{"compound": "tetragonal Ir2CoNiAl4", "space_group": "P4mm", "method": "rVV10", "DOS near EF (about ±0.2 eV) [states/eV per atom]": 0.327, "spin polarisation in the vicinity of the Fermi level [%]": 25.73, "maximum spin magnetic moment on a single atom [μB]": 0.568}
{"compound": "rhombohedral Sc5Hf3N8", "space_group": "R-3m", "method": "GGA-PBEsol", "formation energy from the elements [eV per atom]": -2.08}